First-principles data

1. Hf3Ta2S2Se8 (space group Cm), neutral Hf vacancy (site 3 of 3), 30-atom cell, from the pure elements: HSE06+D3(BJ) (remark: doubtful: it includes the strain energy of another functional's geometry) formation energy 6.11 eV